{"compound": "a-Si3N4 slab terminated by NH2 (4.3 nm⁻²) and NH (4.3 nm⁻²)", "system": "reaction CHO2* + H2O → HCOOH + OH* at a full inhibitor layer of HCOOH (bound by HCOOH + NH2* → CHO2* + NH3; 4.3 per nm²), A = 1.16 nm² per cell", "method": "r2SCAN+rVV10", "remark": "one patch of a glass that a learned potential made; the slab has a lower form", "H-O distance at the transition state (a bond that the reaction forms) [Å]": 1.28, "O-Si distance at the transition state (a bond that the reaction forms) [Å]": 1.84, "O-H distance at the transition state (a bond that the reaction breaks) [Å]": 1.13, "O-Si distance at the transition state (a bond that the reaction breaks) [Å]": 1.86, "lower bound on the transition state's imaginary frequency [cm-1]": 174, "zero-point correction to the transition-state energy (relative to the separated reactants) [eV]": 0.06}
{"compound": "non-crystalline Al2O3 with 7.2 surface OH groups per square nanometer", "system": "reaction butanal → C4H7O* + H* (as an enolate), A = 1.11 nm² per cell", "method": "r2SCAN+rVV10", "remark": "one patch of a glass that a learned potential made; the slab has a lower form", "H-O distance at the transition state (a bond that the reaction forms) [Å]": 1.16, "O-Al distance at the transition state (a bond that the reaction forms) [Å]": 1.97, "C-H distance at the transition state (a bond that the reaction breaks) [Å]": 1.52, "lower bound on the transition state's imaginary frequency [cm-1]": 517}
{"compound": "hydroxylated MgO(111), 13.1 bridging OH/nm²", "system": "reaction OH* + aniline → NHPh* + H2O (surface group's replacement), A = 0.91 nm² per surface cell", "method": "r2SCAN+rVV10", "H-O distance at the transition state (a bond that the reaction forms) [Å]": 1.06, "Mg-N distance at the transition state (a bond that the reaction forms) [Å]": 2.15, "N-H distance at the transition state (a bond that the reaction breaks) [Å]": 1.56, "Mg-O distance at the transition state (a bond that the reaction breaks, shortest of 3) [Å]": 2.06, "Mg-O distance at the transition state (a bond that the reaction breaks, longest of 3) [Å]": 2.34, "lower bound on the transition state's imaginary frequency [cm-1]": 119}
{"compound": "methylated amorphous SiO2 (a model of SiOCH), with 2.8 Si-CH3 and 1.4 OH per nm², carrying the product of O-H* + Ru(cymene)(chd) → O-Ru(cymene)(chd·H)*", "system": "reaction Ru(cymene)(chd·H)* + H2 → RuH(cymene)(chd·H)* + H* (with that H on an atom that held the fragment), A = 1.45 nm² per cell", "method": "r2SCAN+rVV10", "remark": "one patch of a glass that a learned potential made; the slab may have a lower form", "H-O distance at the transition state (a bond that the reaction forms) [Å]": 1.78, "Ru-H distance at the transition state (a bond that the reaction forms) [Å]": 2.20, "H-H distance at the transition state (a bond that the reaction breaks) [Å]": 0.78, "lower bound on the transition state's imaginary frequency [cm-1]": 357}
{"compound": "hydroxylated m-ZrO2(-111) with 4.5 bridging OH/nm²", "system": "reaction C4H10O3P* + H2 → BuPO3H2 + H* at a full inhibitor layer of butylphosphonic acid (bound by BuPO3H2 + OH* → PC4H10O3* + H2O; 4.5 per nm²), A = 1.33 nm² per cell", "method": "r2SCAN+rVV10", "remark": "an unconfirmed saddle; the reference surface relaxed to a lower form; the saddle may be that of another motion", "H-O distance at the transition state (a bond that the reaction forms) [Å]": 1.00, "H-Zr distance at the transition state (a bond that the reaction forms) [Å]": 2.16, "H-H distance at the transition state (a bond that the reaction breaks) [Å]": 2.08, "O-Zr distance at the transition state (a bond that the reaction breaks, shorter of two) [Å]": 2.21, "O-Zr distance at the transition state (a bond that the reaction breaks, longer of two) [Å]": 2.66, "lower bound on the transition state's imaginary frequency [cm-1]": 320}
{"compound": "Cu2O(100) with 5.6 bridging OH per nm² (a model of copper's native oxide)", "system": "reaction O-H* + Hf(OiPr)4 → O-Hf(OiPr)3* + iPrOH (Hf(OiPr)4 = tetraisopropoxohafnium), 1.43 nm² cell", "method": "r2SCAN+rVV10", "remark": "crowded by its periodic images", "H-O distance at the transition state (a bond that the reaction forms) [Å]": 1.21, "Hf-O distance at the transition state (a bond that the reaction forms) [Å]": 2.20, "O-H distance at the transition state (a bond that the reaction breaks) [Å]": 1.21, "Hf-O distance at the transition state (a bond that the reaction breaks) [Å]": 2.12, "lower bound on the transition state's imaginary frequency [cm-1]": 869, "zero-point correction to the transition-state energy (relative to the separated reactants) [eV]": -0.05}
{"compound": "TiN(111), with a full layer of O in the places of the next N, and H on one O in three", "system": "reaction O-H* + RuO4 → O* and (RuO4·H)*, 0.93 nm² cell", "method": "r2SCAN+rVV10", "H-O distance at the transition state (a bond that the reaction forms) [Å]": 1.36, "O-H distance at the transition state (a bond that the reaction breaks) [Å]": 1.10, "lower bound on the transition state's imaginary frequency [cm-1]": 352, "zero-point correction to the transition-state energy (relative to the separated reactants) [eV]": -0.14}
{"compound": "amorphous TiO2 with 4.1 OH per nm², carrying the product of O-H* + MoF6 → O-MoF5* + HF (with that O pulled off the surface in the product's settled form)", "system": "reaction MoOF5* + H2 → MoHF5(OH)*, A = 1.46 nm² per cell", "method": "r2SCAN+rVV10", "remark": "one patch of a glass that a learned potential made; the precursor's own reaction is doubtful; the reference surface relaxed to a lower form", "H-O distance at the transition state (a bond that the reaction forms) [Å]": 1.23, "Mo-H distance at the transition state (a bond that the reaction forms) [Å]": 1.83, "H-H distance at the transition state (a bond that the reaction breaks) [Å]": 1.04, "lower bound on the transition state's imaginary frequency [cm-1]": 1609}